{"compound": "Sc2GaIn3N6", "space_group": "Cm", "method": "PET-MAD-S 1.6+D3(BJ) (machine-learned potential)", "bulk modulus K [GPa]": 205}